Calculated properties

* AgAsTeO6 (P-31c): r2SCAN + spin-orbit coupling (remark: The undoped crystal's own electrons and holes change the coefficient by 10 μV/K or more up to 10¹⁸ per cm³ at 600 K and up to 10¹⁹ at 900 K, and the second set's often at heavier doping and lower temperature too. Those values, of which some even have their sign reversed, hang on the gap, and on giving electrons and holes the same relaxation time. r2SCAN usually makes a gap too narrow. HSE06 gives these bands a gap of 2.06 eV) Seebeck coefficient α at 600 K without doping -443 μV K⁻¹, Seebeck coefficient α at 900 K without doping -316 μV K⁻¹
* SnAg2SrS4 (I222): r2SCAN + spin-orbit coupling (remark: The undoped crystal's own electrons and holes change the coefficient by 10 μV/K or more up to 10¹⁸ per cm³ at 600 K and up to 10¹⁹ at 900 K, and the second set's often at heavier doping and lower temperature too. Those values hang on the gap, and on giving electrons and holes the same relaxation time. r2SCAN usually makes a gap too narrow. HSE06 gives these bands a gap of 1.11 eV) Seebeck coefficient α at 300 K without doping -176 μV K⁻¹, Seebeck coefficient α at 600 K without doping -89 μV K⁻¹, Seebeck coefficient α at 900 K without doping -50 μV K⁻¹